DFT results

B7N5P2 (space group I-4m2), at 5 GPa / mBJ / theoretical bandgap energy: 1.5 eV
lead telluride (space group P6_3/mmc), +1.6% uniaxial strain along [11-20] / GAM / strain-induced change in total energy: 0.957 meV per atom / σ_uniaxial (tensile > 0): 0.526 GPa
ordered Mg0.75Zn0.25Se (space group P-43m) / r2SCAN / formation enthalpy: -1.3 eV/atom
Ge2Se3 (space group R-3m) / mBEEF (remark: doubtful: it includes the strain energy of another functional's geometry) / formation enthalpy: -0.1 eV/atom
LaNiAl3 (space group I4mm) / PBEsol / bulk modulus B_0: 92 GPa
InGa2P2As (space group I-4m2), at 1.5 GPa / HSE12 / theoretical bandgap energy: 2.0 eV
In5AlN3As3 (space group P3m1) / PET-OMat-S (machine-learned potential) / C44: 23.47 GPa / VRH Poisson's ratio: 0.329 / Vickers hardness H_V from an empirical formula: 4.174 GPa / v_L (polycrystal): 4.381 km s⁻¹ / aggregate shear-wave velocity V_S: 2.214 km s⁻¹ / Debye temperature (elastic): 266.6 K
211 MAX phase Ta2AlC / PBEsol / volume per atom: 14 A^3/atom